Calculated properties

With DFT (PBEsol), we obtain for Ta3AuZn2 in P4/mmm a bulk modulus K of 187 GPa.

Calculations on cobalt silicide (CoSi) in Immm with DFT (PBEsol) yield a crystal density of 6.344 g/cm³, a mean nearest-neighbour (NN) spacing of 2.301 angstrom, a unit cell dimension a of 2.825 angstrom, a cell parameter along the b axis of 4.896 angstrom, a c-axis lattice parameter of 6.589 angstrom and a ⟨d$_{NN}$⟩ (Co site, 6-fold coordination) of 2.304 angstrom. Experimentally, CoSi (B20, P213) has a density of 6.5 g/cm³.

With r2SCAN meta-GGA, we obtain for Ba$_{2}$ZnGa intermetallic in P4/mmm an E$_{f}$ of -0.3 eV/atom.

With HSE06 hybrid DFT, we obtain for cadmium hafnium oxide (CdHfO$_{3}$) in R$\bar{3}$ (+2.4% (10$\bar{1}$0) biaxial strain, out-of-plane dimension fixed) a calculated band-gap energy of 4.2 eV.

Calculations on MgAg2SnS4 in I-4 with PET-OMat-S (machine-learned potential) yield a bulk modulus K of 51 GPa.

With DFT (PBEsol), we obtain for niobium oxide (NbO) in P4/nmm (fixed VO cell) a DOS within ~0.2 eV of E$_{F}$ of 0.361 states/eV per atom and a Fermi-surface average of v$_{F}$ of 6.798 10⁵ m/s.

Calculations on Zn$_{4}$NiAu intermetallic in P4/mmm with DFT (PBEsol) yield a crystal density of 10.60 g/cm³, a mean nearest-neighbour (NN) spacing of 2.570 angstrom, a unit cell dimension a of 3.063 angstrom, a c-axis lattice parameter of 8.630 angstrom and a ⟨d$_{NN}$⟩ (Zn site, 12-fold coordination) of 2.717 angstrom.

With DFT (PBEsol), we obtain for TiGeO$_{4}$ in P2/c a frequency of the lowest Γ-point optical mode (negative values denote imaginary frequencies) of 161.7 cm-1, a lattice thermal conductivity at room temperature, averaged over x, y and z of 9.705 W/(m·K) and a κ$_{l}$,avg (300 K, no isotope scattering) of 9.796 W/(m·K).

Calculations on NbB4 in Immm with MS-PBEl yield a calculated band-gap energy of 0.0 eV.

Calculations on MgYAu2 in P4/mmm with optB88-vdW yield a mean atomic volume of 21 Å³/atom.

With HSEsol, we obtain for Fr$_{2}$AsOCl$_{4}$F in I4mm (uniaxial strain ∥ [001]: -2.4%, transverse dimensions constant) a calculated E$_{g}$ (direct) of 3.423 eV.

With DFT (PBEsol), we obtain for rubidium thallium lead chloride (RbTlPb$_{2}$Cl$_{6}$) in R3 a frequency of the lowest Γ-point optical mode (negative values denote imaginary frequencies) of 38.72 cm-1, an average high-frequency dielectric constant of 3.923 and a directionally averaged long-wavelength refractive index of 1.981.

With vdW-DF3-opt1, we obtain for Zr$_{4}$S$_{7}$Te in R3m an E$_{f}$ of -1.6 eV/atom.

With DFT (PBEsol), we obtain for SrAgAl$_{6}$ intermetallic in P4/mmm (remark: without LO-TO splitting) a top zone-centre optical mode of 388 cm-1.

Calculations on strontium thorium fluoride (SrThF$_{6}$) in Fm$\bar{3}$m with DFT (PBEsol) yield an E$_{f}$ of -4.0 eV/atom.

Calculations on V4Ge3Sn in R3m with r2SCAN meta-GGA yield a DOS within ~0.2 eV of E$_{F}$ of 0.833 states/eV per atom.

Calculations on Cd$_{6}$Se$_{5}$Te in P3m1 with DFT (PBEsol) (remark: doubtful: the gap is so narrow that the bands may be crossed or inverted) yield a calculated E$_{g}$ (direct) of 0.016 eV.

Calculations on Ru2AlP in P4/mmm with DFT (PBEsol) yield a calculated band-gap energy of 0.0 eV.

Calculations on TaNb$_{2}$Cr$_{2}$Mo intermetallic in Cmmm (-2.4% isotropic strain within the (010) plane) with DFT-LDA yield a DOS within ~0.2 eV of E$_{F}$ of 0.726 states/eV per atom, a strain energy of 20.51 meV atom⁻¹ and a ⟨σ$_{∥}$⟩ (tension positive) of -9.971 GPa.

Calculations on Rh$_{2}$ZnIn intermetallic in P4/mmm (fixed Rh$_{2}$ZnAl cell) with HSE12s (remark: without LO-TO splitting) yield a top zone-centre optical mode of 263 cm-1.

With r2SCAN meta-GGA, we obtain for Mg$_{2}$ScPt$_{3}$ intermetallic in P4/mmm (remark: without LO-TO splitting) a top zone-centre optical mode of 349 cm-1.

Calculations on Cd$_{2}$AgSn intermetallic in F$\bar{4}$3m with DFT (PBEsol) yield a frequency of the lowest Γ-point optical mode (negative values denote imaginary frequencies) of 57.26 cm-1.

Calculations on ZrTiGeS$_{6}$ in P3m1 with GW (G0W0@HSE06) yield a calculated band-gap energy of 1.2 eV.

With DFT (PBEsol), we obtain for K$_{2}$AuBr$_{3}$Cl in Amm2 an E$_{f}$ of -1.2 eV/atom.

Calculations on Sc$_{2}$ZrIn intermetallic in P4/mmm with HSE06 hybrid DFT (remark: without LO-TO splitting) yield a top zone-centre optical mode of 212 cm-1.

With HSE06 hybrid DFT, we obtain for tantalum molybdenum silicide (Ta$_{3}$MoSi$_{2}$) in Cmmm a mean atomic volume of 16 Å³/atom.

Calculations on LaYAgZn intermetallic in F$\bar{4}$3m with PET-MAD-S 1.6 (machine-learned potential) (remark: without LO-TO splitting) yield a top zone-centre optical mode of 123 cm-1.

With WC, we obtain for hafnium tin oxide (HfSnO$_{4}$) in P2$_{1}$/m a calculated E$_{g}$ (direct) of 2.802 eV.

With DFT (PBEsol), we obtain for Sr$_{2}$Rh intermetallic in Fm$\bar{3}$m an E$_{f}$ of -0.1 eV/atom.

With DFT (PBEsol), we obtain for Ga6N5As in P31m an electron effective mass of 0.12 m₀.

Calculations on MnIr$_{2}$ intermetallic in Cmmm with r2SCAN meta-GGA (remark: without LO-TO splitting) yield a top zone-centre optical mode of 260 cm-1.

With PET-OMat-S (machine-learned potential), we obtain for terbium niobium silicide (TbNbSi) in P4/nmm a frequency of the lowest Γ-point optical mode (negative values denote imaginary frequencies) of 93.56 cm-1.